Computed values

compound; symmetry; system; theory; remark; result
SnGe5; Cm; -; r2SCAN; -; "unit-cell parameter a 7.105 angstrom; b-axis lattice constant 12.33 angstrom; unit-cell parameter c 6.752 angstrom"
Fe5Pt4Pd; P4/mmm; -; r2SCAN; -; lowest Γ-point phonon frequency excluding acoustic modes (imaginary reported as negative) 42.35 cm-1
Ti2TaMoCo8; Pmm2; Sc incorporated on the Ti sublattice (Sc_{Ti}) (next to 12 Co, 2 Ta and 2 Ti), 1 in 4; r2SCAN; doubtful; "mean density of states in a window of roughly ±0.4 eV centred on EF 0.994 states/eV per atom; degree of spin polarisation around EF -22.14 %; cell spin magnetic moment 21.66 Bohr magnetons; largest atomic spin magnetic moment 1.489 Bohr magnetons"
Y3Sb2Te; P-3m1; (10-10) slab, 11.2 Å film; HSE06; -; computed band-gap energy 0.00 eV